Simulation summary

Sn₃PbSeS₃ [Immm] by HSE06 (remark: doubtful: it includes the strain energy of another functional's geometry) => relative energy E_rel (reference: P4/mmm ordering) -8.259 meV atom⁻¹
calcium magnesium dioxide [Imma] by PBE => relative energy E_rel (reference: P4/mmm ordering) -35.96 meV atom⁻¹
MgHgTe₂ [Imma] by LDA (remark: doubtful: it includes the strain energy of another functional's geometry) => relative energy E_rel (reference: P4/mmm ordering) 36.03 meV atom⁻¹
ZrNbN₂ [R3̄m] by PET-MAD-S 1.6 (machine-learned potential) => relative energy E_rel (reference: P4/mmm ordering) -22.40 meV atom⁻¹